DFT results

At the GGA-PBEsol level, Co₂SrGe₂ in I4/mmm shows a volume of 17.0 Å³ per atom.